compound  space group  system  theory  remark  result
cubic yttria  Ia$\bar{3}$  Zr substituting for Y next to an O-site vacancy, charge +1, on the Y site with 6 O at 2.25 to 2.33 Å, atom: O with 1 Zr at 2.08 Å and 3 Y at 2.33 to 2.39 Å, 2.1 Å from the defect  r2SCAN meta-GGA  -  QTAIM atomic charge of O in the ground state -1.45 e; Bader charge difference Δq of O (defective minus pristine crystal) 0.02 e
NH$_{2}$- and NH-covered beta-phase Si$_{3}$N$_{4}$(10$\bar{1}$0) (4.5 and 4.5 per nm², respectively)  -  O atom (in O2; bonded to O; accepting an H bond from N) of reacted O3 (split into H2NO (with NH2 from the slab, with no bond to the surface) and O2 (on Si)), surface coverage 0.76 nm⁻²  r2SCAN on r2SCAN+rVV10 geometries  other products may be lower; less sure, as electrons probably drifted into a level that the hole pulls down  net Bader charge of the core-ionized oxygen atom, core-hole charge included -0.16 e; adsorbate Bader electron gain in the core-hole state (overstates charge transfer) 0.56
Al$_{2}$O$_{3}$(1$\bar{1}$02) (α phase, clean surface)  -  surface O atom (bonded to 2 Al, and to Si of the adsorbate; 0.3 Å above the adsorbate-free surface's top heavy atom) beside reacted SiMe3Cl (split into C3H9Si (on O) and Cl (on Al)), surface coverage 0.82 nm⁻²  r2SCAN on r2SCAN+rVV10 geometries  other products may be lower  Q$_{Bader}$ of O (ground state) -1.68 e; net Bader charge of the core-ionized oxygen atom, core-hole charge included -0.99 e
β-gallium(III) oxide  -  In substituting for Ga next to a Ga-site vacancy, q = -3, on the Ga site (4 O, 1.84–1.87 Å), the Ga site (4 O, 1.84–1.87 Å), the Ga site (4 O, 1.84–1.87 Å) and the Ga site (6 O, 1.94–2.08 Å)  r2SCAN meta-GGA  -  average net Bader charge of 2 oxygen atoms at a distance of 1.5 Å from the defect centre -1.32 e; Bader atomic charge at a single Ga site (distance to defect centre: 1.5 Å) 2.00 e; Bader atomic charge at a single Ga site (distance to defect centre: 1.9 Å) 1.96 e; Bader atomic charge at a single O site (distance to defect centre: 2.1 Å) -1.32 e; Bader atomic charge at a single O site (distance to defect centre: 2.4 Å) -1.30 e; Bader atomic charge at a single O site (distance to defect centre: 2.7 Å) -1.33 e
aminated m-HfO$_{2}$(001) (3.8 μ-NH$_{2}$ nm⁻², 3.8 μ-OH nm⁻²)  -  O atom (bonded to H and O; accepting an H bond from N, donating an H bond to O) of intact adsorbed H2O2, surface coverage 0.95 nm⁻²  r2SCAN on r2SCAN+rVV10 geometries  the surface is metastable, as it has a lower form  Q$_{Bader}$ of O (ground state) -0.69 e
dimerized Si(100) (2×1) with a monolayer of H, one on each dimer atom  -  O atom (in C5H12CuNO; bonded to C and Cu) of the adsorbed product of the step Si-H* + Cu(dmap)2 → Si-Cu(dmap)* + Hdmap (dmap = 1-dimethylamino-2-propoxo), surface coverage 0.85 nm⁻²  r2SCAN on r2SCAN+rVV10 geometries  the product may have lower forms  Q$_{Bader}$ of O (ground state) -1.16 e; net Bader charge of the core-ionized oxygen atom, core-hole charge included -0.70 e; adsorbate Bader electron gain in the core-hole state (overstates charge transfer) 0.32
baddeleyite (zirconium dioxide)  -  Mg substituting for Zr next to Si substituting for Zr, charge -2, atom: O with 1 Si at 1.64 Å, 1 Mg at 2.01 Å and 1 Zr at 2.07 Å, 1.6 Å from the defect  r2SCAN meta-GGA  -  QTAIM atomic charge of O in the ground state -1.51 e; Bader charge difference Δq of O (defective minus pristine crystal) -0.21 e
rutile (titania)  -  Hg substituting for Ti, q = -2  r2SCAN meta-GGA  -  average net Bader charge of 2 oxygen atoms at a distance of 2.1 Å from the defect centre -1.08 e; average net Bader charge of 4 oxygen atoms at a distance of 2.3 Å from the defect centre -1.09 e; average net Bader charge of 2 titanium atoms at a distance of 3.0 Å from the defect centre 2.31 e; Bader atomic charge at a single O site (distance to defect centre: 3.4 Å) -1.19 e; average net Bader charge of 3 oxygen atoms at a distance of 3.5 Å from the defect centre -1.18 e; average net Bader charge of 4 titanium atoms at a distance of 3.6 Å from the defect centre 2.31 e
bare (0001)-oriented slab of hexagonal La$_{2}$O$_{3}$  -  surface O atom (bonded to O and 3 La; 1.5 Å below the adsorbate-free surface's top heavy atom) beside reacted XeF2 (split into Xe (on La) and 2 × F (on La)), surface coverage 0.83 nm⁻²  r2SCAN on r2SCAN+rVV10 geometries  other products may be lower; a little less sure, as it converged slowly  net Bader charge of the core-ionized oxygen atom, core-hole charge included -0.45 e
ordered Hf$_{0.5}$Zr$_{0.5}$O$_{2}$  Pc  Ta substituting for Hf next to Y substituting for Zr, polar orthorhombic phase, Hf and Zr in alternate (001) planes, charge 0, atom: O with 1 Ta at 1.96 Å, 1 Zr at 2.16 Å and 1 Y at 2.19 Å, 2.0 Å from the defect  r2SCAN meta-GGA  -  QTAIM atomic charge of O in the ground state -1.28 e; Bader charge difference Δq of O (defective minus pristine crystal) 0.04 e
rhombohedral LAO  -  Hf substituting for Al next to N substituting for O, charge +2, atom: O with 1 N at 1.55 Å, 1 Al at 1.87 Å and 4 La at 2.47 to 3.22 Å, 1.5 Å from the defect  r2SCAN meta-GGA  -  QTAIM atomic charge of O in the ground state -1.03 e; Bader charge difference Δq of O (defective minus pristine crystal) 0.52 e
α-cristobalite SiO$_{2}$(101) slab with single (Q3) silanols at a coverage of 4.9 nm⁻²  -  O atom (in C2H6ClO3Si; bonded to 2 O) of the adsorbed product of the step O-SiMe2Cl* + O3 → O-SiMeCl(OOOMe)* (earlier: SiMe2Cl2 binds at O-H and loses Cl as HCl), surface coverage 0.61 nm⁻²  r2SCAN on r2SCAN+rVV10 geometries  the product may have lower forms  Q$_{Bader}$ of O (ground state) -0.07 e
bixbyite indium(III) oxide  Ia$\bar{3}$  Ga substituting for In next to an In-site vacancy, net charge -1, at the In lattice position having 6 O atoms 2.13 to 2.23 Å away  r2SCAN meta-GGA  -  Bader atomic charge at a single O site (distance to defect centre: 3.1 Å) -0.71 e; Bader atomic charge at a single O site (distance to defect centre: 3.2 Å) -1.25 e; Bader atomic charge at a single O site (distance to defect centre: 3.5 Å) -1.31 e; Bader atomic charge at a single O site (distance to defect centre: 4.0 Å) -1.25 e; Bader atomic charge at a single In site (distance to defect centre: 4.3 Å) 1.93 e; Bader atomic charge at a single In site (distance to defect centre: 4.4 Å) 1.94 e
hydroxylated (0001) slab of wurtzite ZnO (bridging OH: 5.6 nm⁻²)  -  surface O atom (bonded to H and 2 Zn; donating an H bond to O; 0.2 Å above the adsorbate-free surface's top heavy atom) beside reacted iPrOH (split into C3H7O (on Zn) and H (on O)), surface coverage 0.92 nm⁻²  r2SCAN on r2SCAN+rVV10 geometries  the slab has an unscreened polarization field; other products may be lower  Q$_{Bader}$ of O (ground state) -1.30 e; net Bader charge of the core-ionized oxygen atom, core-hole charge included -0.83 e
bare Cu(100)  -  O atom (bonded to Mo, and to 2 Cu of the surface) of intact adsorbed MoO2Cl2, coverage 0.99 per nm²  r2SCAN on r2SCAN+rVV10 geometries  at best metastable, as a reacted form is lower  Q$_{Bader}$ of O (ground state) -0.97 e; net Bader charge of the core-ionized oxygen atom, core-hole charge included -0.70 e; adsorbate Bader electron gain in the core-hole state (overstates charge transfer) 0.84
pristine Ta(110)  -  O atom (in CO; bonded to C, and to 2 Ta of the surface) of reacted W(CO)6 (split into C5O5W (on Ta) and CO (on Ta)), surface coverage 0.81 nm⁻²  r2SCAN on r2SCAN+rVV10 geometries  other products may be lower  Q$_{Bader}$ of O (ground state) -1.19 e; net Bader charge of the core-ionized oxygen atom, core-hole charge included -0.77 e; adsorbate Bader electron gain in the core-hole state (overstates charge transfer) 0.77
zircon (ZrSiO$_{4}$)  -  F substituting for O next to a Zr-site vacancy, q = -3  r2SCAN meta-GGA  -  Bader atomic charge at a single O site (distance to defect centre: 2.4 Å) -1.44 e; average net Bader charge of 4 oxygen atoms at a distance of 2.5 Å from the defect centre -1.44 e; Bader atomic charge at a single Si site (distance to defect centre: 2.7 Å) 3.19 e; Bader atomic charge at a single Zr site (distance to defect centre: 2.9 Å) 2.74 e; Bader atomic charge at a single Si site (distance to defect centre: 2.9 Å) 3.19 e; Bader atomic charge at a single O site (distance to defect centre: 3.2 Å) -1.44 e
Si$_{0.5}$Ge$_{0.5}$(100)-p(2×2) (clean, asymmetric-dimer model)  -  O atom (bonded to C) of intact adsorbed CO2, surface coverage 0.82 nm⁻²  r2SCAN on r2SCAN+rVV10 geometries  one random arrangement of the alloy; less sure, as electrons probably drifted into a level that the hole pulls down  net Bader charge of the core-ionized oxygen atom, core-hole charge included -0.67 e; adsorbate Bader electron gain in the core-hole state (overstates charge transfer) 0.52
bare GaAs(110)  -  O atom (bonded to O, and to 2 Ga of the surface) of intact adsorbed O3, coverage 0.74 per nm²  r2SCAN on r2SCAN+rVV10 geometries  at best metastable, as a reacted form is lower; a bond of the surface opens; less sure, as electrons probably drifted into a level that the hole pulls down  net Bader charge of the core-ionized oxygen atom, core-hole charge included -0.53 e; adsorbate Bader electron gain in the core-hole state (overstates charge transfer) 0.62
zinc-blende AlAs  F-43m  Be on Al's site next to O on As's site, charge 0, atom: O with 3 Al at 1.92 Å, part of the defect  r2SCAN meta-GGA  -  QTAIM atomic charge of O in the ground state -1.72 e
4H-SiC(0001), with one OH on each top Si atom  -  surface O atom (bonded to Si, and to W of the adsorbate; 0.1 Å above the adsorbate-free surface's top heavy atom) beside the adsorbed product of the step O-H* + WF6 → O-WF5* + HF, coverage 1.02 per nm²  r2SCAN on r2SCAN+rVV10 geometries  an idealized termination; the product may have lower forms  Q$_{Bader}$ of O (ground state) -1.27 e; net Bader charge of the core-ionized oxygen atom, core-hole charge included -0.80 e
magnesia (MgO)  -  F substituting for O next to Li substituting for Mg, charge 0, atom: O with 1 Li at 2.00 Å and 5 Mg at 2.04 to 2.08 Å, 2.0 Å from the defect  r2SCAN meta-GGA  -  QTAIM atomic charge of O in the ground state -1.66 e; Bader charge difference Δq of O (defective minus pristine crystal) 0.01 e
bare Mo(110)  -  O atom (bonded to C and Ru) of intact adsorbed Ru(acac)3, coverage 0.65 per nm²  r2SCAN on r2SCAN+rVV10 geometries  partly dissociated, with a bond stretched by over 18%; at best metastable, as a reacted form is lower  Q$_{Bader}$ of O (ground state) -1.15 e
pristine Ru(0001)  -  O atom (bonded to C and Si) of intact adsorbed (3-aminopropyl)triethoxysilane, surface coverage 0.63 nm⁻²  r2SCAN on r2SCAN+rVV10 geometries  -  Q$_{Bader}$ of O (ground state) -1.40 e
Ge(111):H with a single H on every topmost Ge atom  -  O atom (in ClMoO2; bonded to Mo; one of 2 alike) of the adsorbed product of the step Ge-H* + MoO2Cl2 → Ge-MoO2Cl* + HCl, surface coverage 0.80 nm⁻²  r2SCAN on r2SCAN+rVV10 geometries  the product may have lower forms; less sure, as electrons probably drifted into a level that the hole pulls down  net Bader charge of the core-ionized oxygen atom, core-hole charge included -0.55 e; adsorbate Bader electron gain in the core-hole state (overstates charge transfer) 0.58
bare, unpassivated (100) TiN  -  O atom (bonded to C, and to Ti of the surface; one of 2 alike) of intact adsorbed RuCpEt(CO)2, surface coverage 0.86 nm⁻²  r2SCAN on r2SCAN+rVV10 geometries  -  Q$_{Bader}$ of O (ground state) -1.24 e; net Bader charge of the core-ionized oxygen atom, core-hole charge included -0.78 e; adsorbate Bader electron gain in the core-hole state (overstates charge transfer) 0.72; peak-to-peak variation of the initial-state oxygen 1s shift among like atoms 0.09 eV